{"compound": "BiSbTe3", "system": "sheet, +6% biaxial strain in its plane", "method": "DFT (LDA)", "energy relative to the unstrained cell [meV/atom]": 48.47, "mean in-plane stress, positive in tension [N/m]": 3.667}
{"compound": "SnGe", "space_group": "I-4m2", "system": "+2% uniaxial strain along [110], other dimensions held", "method": "PET-MAD-S 1.6 (machine-learned potential)", "energy relative to the unstrained cell [meV/atom]": 3.204, "uniaxial stress, positive in tension [GPa]": 2.142}
{"compound": "Cd2ZnS2Se", "space_group": "I-4m2", "system": "+0.5% biaxial strain in the (001) plane", "method": "DFT (LDA)", "energy relative to the unstrained cell [meV/atom]": 0.204, "mean in-plane stress, positive in tension [GPa]": 0.275}
{"compound": "moganite (silica)", "system": "+2% uniaxial strain along [001]", "method": "non-SCC DFTB (tight binding)", "energy relative to the unstrained cell [meV/atom]": 0.769, "uniaxial stress, positive in tension [GPa]": 0.978}
{"compound": "Bi2Te2Se", "system": "ultrathin sheet, +2.4% biaxial strain in its plane", "method": "DFT-PBEsol", "energy relative to the unstrained cell [meV/atom]": 8.264, "mean in-plane stress, positive in tension [N/m]": 1.695}
{"compound": "tin monoxide", "system": "ultrathin sheet, +1% biaxial strain in its plane", "method": "SevenNet-0 (machine-learned potential)", "energy relative to the unstrained cell [meV/atom]": 1.582, "mean in-plane stress, positive in tension [N/m]": 0.659}
{"compound": "RuVO4", "space_group": "Cmmm", "system": "+3% biaxial strain in the (001) plane, other dimensions held", "method": "PET-OMAD-S (machine-learned potential)", "energy relative to the unstrained cell [meV/atom]": 31.45, "mean in-plane stress, positive in tension [GPa]": 15.60}
{"compound": "InGaPSb", "space_group": "R3m", "system": "+1.5% biaxial strain in the (0001) plane", "method": "DFT-PBEsol", "energy relative to the unstrained cell [meV/atom]": 4.546, "mean in-plane stress, positive in tension [GPa]": 1.829}
{"compound": "SnSi3O8", "space_group": "C2/m", "system": "-1% biaxial strain in the (010) plane", "method": "PET-OMat-S (machine-learned potential)", "energy relative to the unstrained cell [meV/atom]": 2.279, "mean in-plane stress, positive in tension [GPa]": -4.190}
{"compound": "Sn2SSe", "space_group": "P4/mmm", "system": "-0.8% uniaxial strain along [100]", "method": "SevenNet-0 (machine-learned potential)", "energy relative to the unstrained cell [meV/atom]": 0.194, "uniaxial stress, positive in tension [GPa]": -0.290}
{"compound": "TaMoCo2", "space_group": "Cmmm", "system": "+2.4% shear strain between [001] and [100]", "method": "revTPSS", "energy relative to the unstrained cell [meV/atom]": 0.703, "shear stress [GPa]": 0.687}
{"compound": "hexagonal boron nitride", "system": "+1% uniaxial strain along [1-100]", "method": "vdW-DF-cx", "energy relative to the unstrained cell [meV/atom]": 2.273, "uniaxial stress, positive in tension [GPa]": 8.225}
{"compound": "GeSi3", "space_group": "P3m1", "system": "-2% biaxial strain in the (10-10) plane", "method": "GFN1-xTB (tight binding)", "energy relative to the unstrained cell [meV/atom]": 9.585, "mean in-plane stress, positive in tension [GPa]": -3.466}
{"compound": "cadmium sulfide", "space_group": "P63/mmc", "system": "+2% biaxial strain in the (11-20) plane", "method": "PBEsol+D3", "energy relative to the unstrained cell [meV/atom]": 6.089, "mean in-plane stress, positive in tension [GPa]": 2.426}
{"compound": "Zr3TiO8", "space_group": "I-42m", "system": "+0.75% biaxial strain in the (001) plane", "method": "MACE-MPA-0 (machine-learned potential)", "energy relative to the unstrained cell [meV/atom]": 1.825, "mean in-plane stress, positive in tension [GPa]": 3.357}
{"compound": "MoCu5", "space_group": "R-3c", "system": "+3% biaxial strain in the (0001) plane", "method": "EAM (force field)", "energy relative to the unstrained cell [meV/atom]": 9.708, "mean in-plane stress, positive in tension [GPa]": 3.809}
{"compound": "Ti5NbC3N3", "space_group": "P3m1", "system": "-3% uniaxial strain along [1-100]", "method": "GFN1-xTB (tight binding)", "energy relative to the unstrained cell [meV/atom]": 9.250, "uniaxial stress, positive in tension [GPa]": -10.99}
{"compound": "CoPdCu", "space_group": "P-3m1", "system": "-0.75% biaxial strain in the (0001) plane", "method": "SevenNet-0 (machine-learned potential)", "energy relative to the unstrained cell [meV/atom]": 1.441, "mean in-plane stress, positive in tension [GPa]": -2.437}
{"compound": "Li2TaNbO6", "space_group": "R3", "system": "+1.5% biaxial strain in the (10-10) plane", "method": "MACE-MPA-0 (machine-learned potential)", "energy relative to the unstrained cell [meV/atom]": 2.142, "mean in-plane stress, positive in tension [GPa]": 1.857}
{"compound": "wurtzite gallium nitride", "space_group": "P63mc", "system": "-0.5% biaxial strain in the (0001) plane", "method": "DFT-r2SCAN", "energy relative to the unstrained cell [meV/atom]": 0.881, "mean in-plane stress, positive in tension [GPa]": -2.350}
{"compound": "SnSi3Ge4", "space_group": "P-43m", "system": "-1% biaxial strain in the (001) plane", "method": "DFT-PBEsol", "energy relative to the unstrained cell [meV/atom]": 2.008, "mean in-plane stress, positive in tension [GPa]": -1.333}
{"compound": "Sb2S3", "space_group": "C2/m", "system": "-4.5% uniaxial strain along [100]", "method": "SevenNet-0+D3(BJ) (machine-learned potential)", "energy relative to the unstrained cell [meV/atom]": 7.146, "uniaxial stress, positive in tension [GPa]": -2.192}
{"compound": "HfZr2O6", "space_group": "C2", "system": "+1.2% uniaxial strain along [100]", "method": "DFT-PBEsol", "energy relative to the unstrained cell [meV/atom]": 0.339, "uniaxial stress, positive in tension [GPa]": 0.507}
{"compound": "HfSSe", "system": "ultrathin sheet, -1% biaxial strain in its plane", "method": "DFT-r2SCAN", "energy relative to the unstrained cell [meV/atom]": 2.677, "mean in-plane stress, positive in tension [N/m]": -1.034}